First-principles data

* (Al + P)-doped rutile TiO2 (8-f.u. cell, Ti sites substituted with 1 Al and 1 P), lowest arrangement found, stress-free, space group P1: r2SCAN+rVV10 (remark: not checked against measurements) largest displacement of O from its ideal site 0.48 Å
* amorphous SiO2 film surface with an areal OH density of 4.1/nm², reaction O-H* + Mo(cht)(CO)3 → O-Mo(CO)3(cht·H)* (Mo(cht)(CO)3 = tricarbonyl(cycloheptatriene)molybdenum) at a full inhibitor layer of bis(dimethylamino)dimethylsilane (bound by SiMe2(NMe2)2 + H* → SiC4H12N* + C2H7N; 2.1 per nm²), less one molecule per cell,, 1.45 nm² cell, gas at 10 Pa: transition-state theory on r2SCAN+rVV10 (remark: not checked against measurements; a lower path may exist; one patch of a glass that a learned potential made; the reference layer relaxed to a lower form; the slab has a lower form; with estimated vibrations) Arrhenius activation energy of the reaction from the adsorbed state (250 °C) 1.51 eV, log10 of the prefactor of the reaction from the adsorbed state in s⁻¹ (250 °C) 12.6, log10 of the rate constant of the reaction from the adsorbed state in s⁻¹ (250 °C) -1.9, log10 of the reverse rate constant in s⁻¹ (250 °C) 4.2, log10 of the forward rate per site in s⁻¹, ignoring the reverse reaction (250 °C) -9.1
* RhSi in P213, Rh on Si's site paired with one Si vacancy: PBEsol (remark: the same calculation in r2SCAN missed its lab check on diffusion in compounds) effective formation energy (stoichiometric crystal at 300 °C) 3.09 eV
* monoclinic HfO2 in P21/c, Nb on Hf's site next to a vacancy of O, on the O site with 4 Hf neighbours at a mean 2.20 Å, net spin 0 μB at charge +1 and 1 μB at charge 0: HISS (remark: such values missed their lab check) vertical emission energy if radiative (electron capture at charge +1) 1.35 eV, vertical photoionization energy (electron release from charge 0) 3.10 eV
* reaction Ru(acac)3* + O* → Ru(acac)2* + CH3C(O)2CHC(CH3)O* on Ru(10-15), acac: acetylacetonate: optB88-vdW//rev-vdW-DF2 (remark: this method puts whole depositions too far uphill) reaction energy (each species adsorbed separately) -0.47 eV
* Si–Ge bond cleavage by aqueous HF2⁻ in Si(OSiH3)3-GeH3 (a cluster model of SiGe beneath its native oxide), 3 further explicit waters, etchant at 1 mol/L, associative path: PBE0-D3(BJ)/SMD//B3LYP-D4 (remark: this method missed its lab check) Gibbs energy of the reactant complex relative to the separated reactants (25 °C) 36.9 kJ/mol, Gibbs energy of the first transition state relative to the separated reactants (Si-F forms, 25 °C) 54.8 kJ/mol, Gibbs energy of the first intermediate relative to the separated reactants (adduct, 25 °C) 40.3 kJ/mol, Gibbs energy of the second transition state relative to the separated reactants (Si-Ge breaks, 25 °C) 67.0 kJ/mol, Gibbs energy of the second intermediate relative to the separated reactants (with the bond broken and a new group on the center, 25 °C) 34.1 kJ/mol, Gibbs energy of the third transition state relative to the separated reactants (2 H transfers, 25 °C) 47.7 kJ/mol
* native oxide of tungsten, modeled as amorphous WO3 with 4.1 OH per nm², reaction O-H* + Ru(EtCp)2 → O-Ru(EtCp)* + EtCpH (Ru(EtCp)2 = bis(ethylcyclopentadienyl)ruthenium) at a full inhibitor layer of butylphosphonic acid (bound by BuPO3H2 + OH* → PC4H10O3* + H2O; 1.4 per nm²), less one molecule per cell,, 1.46 nm² cell, gas at 10 Pa: transition-state theory on rev-vdW-DF2//r2SCAN+rVV10 (remark: not checked against measurements; one patch of a glass that a learned potential made; the separated products may be too high; with estimated vibrations) Arrhenius activation energy of desorption of the gaseous product (250 °C) 0.74 eV, log10 of the rate constant of desorption of the gaseous product in s⁻¹ (250 °C) 12.5
* reaction WOBr4⁺(g, rearranged) → WOBr3(g) + Br⁺(g): ωB97M-V//ωB97X-D3(BJ) (remark: not checked against measurements) dissociation energy at 0 K 4.19 eV
* two-atom system of uncharged Li and Zr in free space, lowest electronic state found, head-on collision, by centre-of-mass energy: scalar-relativistic r2SCAN (remark: not checked against measurements; r2SCAN's free Zr atom has a configuration that isn't the lowest in CCSD(T)) distance of closest approach (at 1 eV) 1.857 Å, distance of closest approach (at 3 eV) 1.604 Å, distance of closest approach (at 10 eV) 1.269 Å, distance of closest approach (at 30 eV) 1.004 Å, distance of closest approach (at 100 eV) 0.720 Å, distance of closest approach (at 300 eV) 0.501 Å
* β-silicon nitride, N(i) defect, charge 0, C1 but nearly Cs symmetry, local vibrational mode: the 2nd highest of 2, an asymmetric Si-N-Si stretch, in a phonon gap: HSE06 at r2SCAN's lattice (remark: its lab check passed, but had no case like this) harmonic wavenumber 833 cm-1
* process CH3C(O)OOH + GeHF3 → CH3COOH + GeF3(OH) in the aqueous phase, undissociated molecules at 1 mol/L in pure water, no explicit solvent: LC-ωPBE-D3(BJ)/SMD//B3LYP-D4 (remark: checked against only a few measurements) Gibbs energy of reaction at 25 °C -355.4 kJ/mol
* glassy Ga2O3, reaction Ga-O + H2O → Ga-OH + H-O of one molecule with one Ga-O bond, at one 1.79 Å bond picked for a low product, with the attacked Ga bonded to 4 O, and the leaving O to 2 Ga at an angle of 103° to the bond: transition-state theory on r2SCAN+rVV10 (remark: not checked against measurements; a learned potential made the glass; other bonds change too; the search is unsure in glasses with a metal; includes the molecule's move from another atom, where it may react more easily; the attacked bond doesn't fully break; no tunnelling or back reaction) log10 of the rate constant in s⁻¹ (once the molecule is beside the bond, 400 °C) 9.7, log10 of the rate constant in s⁻¹ (once the molecule is beside the bond, 900 °C) 11.7
* gaseous Rh(MeCp): ωB97M-V//ωB97X-D3(BJ) ground-state spin multiplicity 3
* CH2CHCHCH2 adsorbed on the Rh(111) surface: RPBE//rev-vdW-DF2 (remark: the same calculation in rev-vdW-DF2 missed its lab check) adsorption energy (negative if bound) -0.99 eV, formation energy (against CH4(g) and H2(g)) 4.08 eV
* ligand redistribution MoOCl3(g) + BH3(g) → MoH(O)Cl2(g) + BH2Cl(g): transition-state theory with Eckart tunneling on CCSD(T)//ωB97X-D3(BJ) (remark: not checked against measurements; in ωB97M-V at 300 °C it's limited by collisions, so only an upper bound; overstated, as the saddle lies below the reactants; its basis overbinds saddles with such heavy atoms, so the barrier is probably too low) log10 of the rate constant in cm³ molecule⁻¹ s⁻¹ (100 °C, high-pressure limit) -9.2, log10 of the rate constant in cm³ molecule⁻¹ s⁻¹ (200 °C, high-pressure limit) -9.2, log10 of the rate constant in cm³ molecule⁻¹ s⁻¹ (300 °C, high-pressure limit) -9.3, log10 of the rate constant in cm³ molecule⁻¹ s⁻¹ (400 °C, high-pressure limit) -9.8
* Al(N(CH3)2) adsorbed on Al/Sc-terminated Al3Sc(111): r2SCAN+rVV10//rev-vdW-DF2 (remark: the same calculation in rev-vdW-DF2 missed its lab check) formation energy (against Al(s), CH4(g), NH3(g) and H2(g)) 1.30 eV